Relaxed structures from a DFT study of Al(CH3CH(CH2)CH3)2 adsorbed on Al-terminated NiAl(100)

They can include metastable forms and reference structures, such as a clean host or a free molecule. Learned potentials proposed many of the starting structures, and made any amorphous part.

A slab (Al49C8H18Ni36), relaxed in rev-vdW-DF2 with the first 48 atoms held:
111
Lattice="10.3862 0 0 -3.9947 9.5872 0 0 0 27.5" pbc="T T F"
Al 1.997 0.4 6
Al 5.992 1.198 6
Al -0.399 1.997 6
Al 3.595 2.796 6
Al 7.59 3.595 6
Al 1.198 4.394 6
Al 5.193 5.193 6
Al -1.198 5.992 6
Al 2.796 6.791 6
Al 6.791 7.59 6
Al 0.399 8.389 6
Al 4.394 9.188 6
Ni 0 0 7.44
Ni 3.995 0.799 7.44
Ni 7.989 1.598 7.44
Ni 1.598 2.397 7.44
Ni 5.593 3.196 7.44
Ni -0.799 3.995 7.44
Ni 3.196 4.794 7.44
Ni 7.19 5.593 7.44
Ni 0.799 6.392 7.44
Ni 4.794 7.19 7.44
Ni -1.598 7.989 7.44
Ni 2.397 8.788 7.44
Al 1.997 0.4 8.881
Al 5.992 1.198 8.881
Al -0.399 1.997 8.881
Al 3.595 2.796 8.881
Al 7.59 3.595 8.881
Al 1.198 4.394 8.881
Al 5.193 5.193 8.881
Al -1.198 5.992 8.881
Al 2.796 6.791 8.881
Al 6.791 7.59 8.881
Al 0.399 8.389 8.881
Al 4.394 9.188 8.881
Ni 0 0 10.321
Ni 3.995 0.799 10.321
Ni 7.989 1.598 10.321
Ni 1.598 2.397 10.321
Ni 5.593 3.196 10.321
Ni -0.799 3.995 10.321
Ni 3.196 4.794 10.321
Ni 7.19 5.593 10.321
Ni 0.799 6.392 10.321
Ni 4.794 7.19 10.321
Ni -1.598 7.989 10.321
Ni 2.397 8.788 10.321
Al 5.21 5.219 11.746
Al 2.006 0.385 11.772
Al 5.967 1.213 11.771
Al -0.396 2.005 11.786
Al 3.583 2.778 11.763
Al 7.603 3.626 11.778
Al 1.194 4.354 11.778
Al -1.193 5.981 11.799
Al 2.796 6.804 11.755
Al 6.812 7.581 11.772
Al 0.385 8.372 11.764
Al 4.387 9.206 11.763
Ni -3.982 9.575 13.125
Ni 7.99 1.614 13.211
Ni 5.574 3.284 13.18
Ni 3.221 4.815 13.157
Ni 4.82 7.239 13.177
Ni 2.382 8.809 13.221
Ni 3.913 0.756 13.306
Ni 1.604 2.287 13.31
Ni -0.776 3.93 13.334
Ni 7.171 5.664 13.324
Ni 0.866 6.295 13.254
Ni -1.649 8.016 13.331
Al 0.428 8.317 14.52
Al 5.96 1.257 14.563
Al 3.62 2.838 14.559
Al 7.555 3.597 14.604
Al 1.263 4.322 14.62
Al 5.161 5.241 14.623
Al -1.173 5.979 14.59
Al 2.846 6.785 14.598
Al -0.425 1.907 14.733
Al 4.309 9.195 14.656
Al 6.706 7.652 14.773
Al 1.976 0.357 14.897
H 0.28 8.665 16.509
Al 5.99 9.523 16.598
H 3.123 1.514 16.845
C 2.645 0.512 16.854
H -1.78 7.408 17.308
C -0.351 9.062 17.374
H 1.845 0.608 17.604
H 8.199 2.131 17.621
H 5.226 0.904 17.825
H 0.362 2.655 17.891
C -1.022 7.836 17.985
H -0.285 7.053 18.222
C 4.677 0.086 18.32
C 9.855 0.055 18.595
C 8.172 1.954 18.712
H 1.413 8.922 18.661
H 5.058 8.92 18.845
H 7.364 1.236 18.914
H -1.534 8.116 18.92
C 0.238 2.459 18.971
H -3.607 9.234 19.049
H 4.173 0.507 19.206
C 9.519 1.427 19.211
H 7.911 2.909 19.196
H 1.208 2.117 19.364
H -0.005 3.418 19.456
H 9.432 1.289 20.307

A slab (Al49C8H18Ni36), relaxed in rev-vdW-DF2 with the first 48 atoms held:
111
Lattice="10.3862 0 0 -3.9947 9.5872 0 0 0 27.5" pbc="T T F"
Al 1.997 0.4 6
Al 5.992 1.198 6
Al -0.399 1.997 6
Al 3.595 2.796 6
Al 7.59 3.595 6
Al 1.198 4.394 6
Al 5.193 5.193 6
Al -1.198 5.992 6
Al 2.796 6.791 6
Al 6.791 7.59 6
Al 0.399 8.389 6
Al 4.394 9.188 6
Ni 0 0 7.44
Ni 3.995 0.799 7.44
Ni 7.989 1.598 7.44
Ni 1.598 2.397 7.44
Ni 5.593 3.196 7.44
Ni -0.799 3.995 7.44
Ni 3.196 4.794 7.44
Ni 7.19 5.593 7.44
Ni 0.799 6.392 7.44
Ni 4.794 7.19 7.44
Ni -1.598 7.989 7.44
Ni 2.397 8.788 7.44
Al 1.997 0.4 8.881
Al 5.992 1.198 8.881
Al -0.399 1.997 8.881
Al 3.595 2.796 8.881
Al 7.59 3.595 8.881
Al 1.198 4.394 8.881
Al 5.193 5.193 8.881
Al -1.198 5.992 8.881
Al 2.796 6.791 8.881
Al 6.791 7.59 8.881
Al 0.399 8.389 8.881
Al 4.394 9.188 8.881
Ni 0 0 10.321
Ni 3.995 0.799 10.321
Ni 7.989 1.598 10.321
Ni 1.598 2.397 10.321
Ni 5.593 3.196 10.321
Ni -0.799 3.995 10.321
Ni 3.196 4.794 10.321
Ni 7.19 5.593 10.321
Ni 0.799 6.392 10.321
Ni 4.794 7.19 10.321
Ni -1.598 7.989 10.321
Ni 2.397 8.788 10.321
Al 4.405 9.204 11.745
Al 2.014 0.399 11.758
Al 6.012 1.211 11.776
Al -0.419 2.01 11.768
Al 3.61 2.798 11.782
Al 7.577 3.598 11.796
Al 1.179 4.415 11.761
Al 5.171 5.173 11.776
Al -1.207 5.987 11.782
Al 2.784 6.773 11.766
Al 6.808 7.59 11.759
Al 0.413 8.367 11.784
Ni 1.584 2.427 13.101
Ni 0.022 0.026 13.168
Ni 4.006 0.794 13.218
Ni 4.811 7.208 13.161
Ni 2.466 8.787 13.177
Ni 8.037 1.598 13.308
Ni 5.549 3.174 13.329
Ni -0.774 3.972 13.301
Ni 3.123 4.758 13.275
Ni 7.092 5.618 13.268
Ni 0.799 6.318 13.349
Ni -1.583 8.015 13.266
Al 2.002 0.418 14.624
Al 6.009 1.148 14.613
Al 7.579 3.61 14.605
Al 5.108 5.207 14.625
Al -1.269 5.997 14.555
Al 2.844 6.824 14.577
Al 6.767 7.642 14.618
Al 0.457 8.39 14.606
Al 4.439 9.167 14.617
Al -0.343 1.941 14.714
Al 3.551 2.735 14.717
Al 1.183 4.331 14.763
Al 1.608 2.248 16.584
H 1.952 5.467 16.697
H -0.692 5.618 16.678
C 1.237 4.633 16.875
H -1.134 3.282 17.491
C -0.057 5.185 17.499
H 4.341 1.417 17.624
H 1.777 4.09 17.677
H 0.768 7.163 17.922
H -1.461 9.304 17.968
C -0.906 4.114 18.177
C 0.241 6.349 18.446
C 1.704 1.647 18.489
H -1.862 4.536 18.525
C 4.144 0.98 18.617
C 2.697 0.499 18.74
H 4.86 0.157 18.771
H 0.681 1.32 18.753
H -0.688 6.759 18.869
H -0.379 3.698 19.051
H 1.942 2.483 19.176
H 0.88 6.013 19.28
H 4.355 1.758 19.371
C -1.537 9.445 20.112
H -2.554 9.032 20.186
H -0.82 8.633 20.312
H 2.574 0.61 20.909

A slab (Al49C8H18Ni36), relaxed in rev-vdW-DF2 with the first 48 atoms held:
111
Lattice="10.3862 0 0 -3.9947 9.5872 0 0 0 27.5" pbc="T T F"
Al 1.997 0.4 6
Al 5.992 1.198 6
Al -0.399 1.997 6
Al 3.595 2.796 6
Al 7.59 3.595 6
Al 1.198 4.394 6
Al 5.193 5.193 6
Al -1.198 5.992 6
Al 2.796 6.791 6
Al 6.791 7.59 6
Al 0.399 8.389 6
Al 4.394 9.188 6
Ni 0 0 7.44
Ni 3.995 0.799 7.44
Ni 7.989 1.598 7.44
Ni 1.598 2.397 7.44
Ni 5.593 3.196 7.44
Ni -0.799 3.995 7.44
Ni 3.196 4.794 7.44
Ni 7.19 5.593 7.44
Ni 0.799 6.392 7.44
Ni 4.794 7.19 7.44
Ni -1.598 7.989 7.44
Ni 2.397 8.788 7.44
Al 1.997 0.4 8.881
Al 5.992 1.198 8.881
Al -0.399 1.997 8.881
Al 3.595 2.796 8.881
Al 7.59 3.595 8.881
Al 1.198 4.394 8.881
Al 5.193 5.193 8.881
Al -1.198 5.992 8.881
Al 2.796 6.791 8.881
Al 6.791 7.59 8.881
Al 0.399 8.389 8.881
Al 4.394 9.188 8.881
Ni 0 0 10.321
Ni 3.995 0.799 10.321
Ni 7.989 1.598 10.321
Ni 1.598 2.397 10.321
Ni 5.593 3.196 10.321
Ni -0.799 3.995 10.321
Ni 3.196 4.794 10.321
Ni 7.19 5.593 10.321
Ni 0.799 6.392 10.321
Ni 4.794 7.19 10.321
Ni -1.598 7.989 10.321
Ni 2.397 8.788 10.321
Al 7.592 3.581 11.747
Al 1.973 0.387 11.785
Al 5.981 1.193 11.758
Al -0.404 1.972 11.759
Al 3.58 2.817 11.773
Al 1.208 4.414 11.752
Al 5.194 5.209 11.771
Al -1.167 6.016 11.771
Al 2.802 6.784 11.771
Al 6.794 7.592 11.799
Al 0.38 8.386 11.791
Al 4.411 9.168 11.779
Ni 2.4 8.771 13.118
Ni 3.991 0.803 13.206
Ni 7.974 1.557 13.176
Ni 1.542 2.409 13.207
Ni 5.602 3.197 13.2
Ni -0.803 3.973 13.191
Ni 7.269 5.556 13.176
Ni 3.203 4.886 13.313
Ni 0.868 6.439 13.316
Ni 4.729 7.196 13.321
Ni 6.337 9.549 13.334
Ni -1.58 8.024 13.353
Al 1.173 4.38 14.522
Al 1.99 0.461 14.627
Al 5.978 1.26 14.631
Al -0.447 1.991 14.623
Al 3.581 2.815 14.569
Al 7.616 3.567 14.602
Al 5.276 5.171 14.576
Al -1.169 5.982 14.581
Al 6.773 7.527 14.622
Al 0.455 8.463 14.75
Al 4.311 9.218 14.755
Al 2.779 6.827 14.905
H 1.454 4.57 16.53
Al 2.321 9.193 16.588
H 3.921 5.624 16.815
C 2.941 6.147 16.861
C 1.88 5.181 17.394
H 0.274 6.666 17.36
H 3.1 6.936 17.615
H 5.913 2.382 17.733
H 3.257 3.545 17.82
H 3.878 0.779 17.859
C 0.678 5.882 18.021
H -0.129 5.166 18.242
C 2.469 4.123 18.328
C 2.415 9.3 18.588
H 1.697 3.419 18.679
C 6.057 2.223 18.817
H 3.483 9.428 18.844
C 4.082 0.655 18.938
H 7.13 2.355 19.029
H 0.974 6.362 18.968
H 2.11 8.327 19.009
C 5.573 0.832 19.235
H 2.922 4.609 19.208
H -0.263 9.239 19.228
H 5.505 3.016 19.346
H 3.473 1.397 19.478
H 5.703 0.755 20.333

A slab (Al49C8H18Ni36), relaxed in rev-vdW-DF2 with the first 48 atoms held:
111
Lattice="10.3862 0 0 -3.9947 9.5872 0 0 0 27.5" pbc="T T F"
Al 1.997 0.4 6
Al 5.992 1.198 6
Al -0.399 1.997 6
Al 3.595 2.796 6
Al 7.59 3.595 6
Al 1.198 4.394 6
Al 5.193 5.193 6
Al -1.198 5.992 6
Al 2.796 6.791 6
Al 6.791 7.59 6
Al 0.399 8.389 6
Al 4.394 9.188 6
Ni 0 0 7.44
Ni 3.995 0.799 7.44
Ni 7.989 1.598 7.44
Ni 1.598 2.397 7.44
Ni 5.593 3.196 7.44
Ni -0.799 3.995 7.44
Ni 3.196 4.794 7.44
Ni 7.19 5.593 7.44
Ni 0.799 6.392 7.44
Ni 4.794 7.19 7.44
Ni -1.598 7.989 7.44
Ni 2.397 8.788 7.44
Al 1.997 0.4 8.881
Al 5.992 1.198 8.881
Al -0.399 1.997 8.881
Al 3.595 2.796 8.881
Al 7.59 3.595 8.881
Al 1.198 4.394 8.881
Al 5.193 5.193 8.881
Al -1.198 5.992 8.881
Al 2.796 6.791 8.881
Al 6.791 7.59 8.881
Al 0.399 8.389 8.881
Al 4.394 9.188 8.881
Ni 0 0 10.321
Ni 3.995 0.799 10.321
Ni 7.989 1.598 10.321
Ni 1.598 2.397 10.321
Ni 5.593 3.196 10.321
Ni -0.799 3.995 10.321
Ni 3.196 4.794 10.321
Ni 7.19 5.593 10.321
Ni 0.799 6.392 10.321
Ni 4.794 7.19 10.321
Ni -1.598 7.989 10.321
Ni 2.397 8.788 10.321
Al -1.182 6.016 11.747
Al 1.986 0.401 11.798
Al 5.975 1.205 11.77
Al -0.431 1.978 11.777
Al 3.585 2.779 11.77
Al 7.578 3.578 11.762
Al 1.211 4.397 11.755
Al 5.214 5.175 11.775
Al 2.815 6.791 11.763
Al 6.814 7.61 11.777
Al 0.384 8.406 11.773
Al 4.404 9.193 11.785
Ni 2.388 8.801 13.12
Ni -0.786 4.023 13.162
Ni 3.218 4.791 13.225
Ni 7.272 5.604 13.179
Ni 0.831 6.43 13.172
Ni 4.807 7.195 13.212
Ni 4.034 0.774 13.322
Ni 7.892 1.561 13.297
Ni 1.487 2.421 13.258
Ni 5.585 3.107 13.315
Ni -1.532 8 13.321
Ni 6.334 9.577 13.33
Al 3.521 2.8 14.54
Al 1.981 0.42 14.595
Al -0.491 2.021 14.618
Al 7.622 3.633 14.557
Al 1.175 4.438 14.603
Al 5.255 5.186 14.575
Al -1.145 5.981 14.621
Al 6.806 7.553 14.607
Al 2.83 6.726 14.651
Al 0.482 8.34 14.747
Al 4.332 9.13 14.736
Al 5.967 1.159 14.876
H 3.976 2.736 16.605
Al 2.461 8.433 16.576
H 6.651 2.629 16.802
C 5.93 1.785 16.857
H 3.604 0.341 17.32
C 4.603 2.283 17.437
H 6.389 1.108 17.598
H 5.145 7.677 17.654
C 3.76 1.163 18.038
H 5.316 4.28 17.954
H 3.262 6.177 18.32
H 2.774 1.534 18.358
C 4.806 3.428 18.431
C 2.551 8.208 18.557
C 4.958 7.431 18.714
H 3.845 3.783 18.837
H 4.269 0.74 18.92
H 1.522 7.992 18.896
H 5.637 6.611 18.994
C 3.494 7.056 18.955
H 2.862 9.134 19.074
H 5.431 3.088 19.273
H 5.232 8.317 19.312
C 3.278 6.641 20.415
H 2.236 6.336 20.592
H 3.933 5.801 20.695
H 3.501 7.484 21.09

A slab (Al49C8H18Ni36), relaxed in rev-vdW-DF2 with the first 48 atoms held:
111
Lattice="10.3862 0 0 -3.9947 9.5872 0 0 0 27.5" pbc="T T F"
Al 1.997 0.4 6
Al 5.992 1.198 6
Al -0.399 1.997 6
Al 3.595 2.796 6
Al 7.59 3.595 6
Al 1.198 4.394 6
Al 5.193 5.193 6
Al -1.198 5.992 6
Al 2.796 6.791 6
Al 6.791 7.59 6
Al 0.399 8.389 6
Al 4.394 9.188 6
Ni 0 0 7.44
Ni 3.995 0.799 7.44
Ni 7.989 1.598 7.44
Ni 1.598 2.397 7.44
Ni 5.593 3.196 7.44
Ni -0.799 3.995 7.44
Ni 3.196 4.794 7.44
Ni 7.19 5.593 7.44
Ni 0.799 6.392 7.44
Ni 4.794 7.19 7.44
Ni -1.598 7.989 7.44
Ni 2.397 8.788 7.44
Al 1.997 0.4 8.881
Al 5.992 1.198 8.881
Al -0.399 1.997 8.881
Al 3.595 2.796 8.881
Al 7.59 3.595 8.881
Al 1.198 4.394 8.881
Al 5.193 5.193 8.881
Al -1.198 5.992 8.881
Al 2.796 6.791 8.881
Al 6.791 7.59 8.881
Al 0.399 8.389 8.881
Al 4.394 9.188 8.881
Ni 0 0 10.321
Ni 3.995 0.799 10.321
Ni 7.989 1.598 10.321
Ni 1.598 2.397 10.321
Ni 5.593 3.196 10.321
Ni -0.799 3.995 10.321
Ni 3.196 4.794 10.321
Ni 7.19 5.593 10.321
Ni 0.799 6.392 10.321
Ni 4.794 7.19 10.321
Ni -1.598 7.989 10.321
Ni 2.397 8.788 10.321
Al 2.012 0.387 11.775
Al 5.992 1.197 11.768
Al -0.415 2.01 11.775
Al 3.594 2.792 11.759
Al 7.578 3.616 11.775
Al 1.191 4.394 11.757
Al 5.185 5.199 11.78
Al -1.199 5.993 11.789
Al 2.807 6.785 11.78
Al 6.798 7.59 11.759
Al 0.411 8.369 11.775
Al 4.396 9.189 11.759
Ni 0.014 0.033 13.166
Ni 3.992 0.761 13.246
Ni 7.988 1.634 13.244
Ni 1.584 2.365 13.167
Ni 5.568 3.183 13.215
Ni 2.423 8.795 13.216
Ni -0.827 3.971 13.278
Ni 3.175 4.778 13.278
Ni 7.162 5.636 13.286
Ni 0.828 6.352 13.282
Ni 4.818 7.202 13.287
Ni -1.569 8.018 13.28
Al 5.992 1.196 14.618
Al 3.579 2.748 14.586
Al 7.546 3.613 14.632
Al 1.183 4.321 14.571
Al 5.17 5.165 14.623
Al -1.197 5.993 14.604
Al 2.819 6.812 14.625
Al 6.811 7.667 14.578
Al 0.443 8.372 14.633
Al 4.413 9.235 14.585
Al 1.994 0.431 14.766
Al -0.404 1.977 14.755
H 1.489 4.119 16.656
H 6.641 7.713 16.683
Al 0.735 1.175 17.046
H -0.753 3.959 17.735
C 1.427 4.053 17.796
H -0.087 5.613 17.831
C 6.629 7.854 17.817
H -1.607 8.23 17.816
H 4.625 7.017 17.927
H 5.13 9.412 17.939
H 3.521 4.629 17.955
H 2.388 6.01 17.962
H 5.922 5.796 18.062
H -2.056 6.518 18.058
C 6.22 9.298 18.09
H 2.695 2.34 18.192
C 1.617 2.588 18.175
C 0.048 4.576 18.175
C 2.534 4.97 18.304
C 5.629 6.825 18.334
C -2.341 7.555 18.289
H 1.256 2.442 19.212
H 6.399 9.512 19.162
H -0.074 4.563 19.271
H 2.547 4.973 19.407
H 5.563 6.881 19.433
H -2.272 7.691 19.381
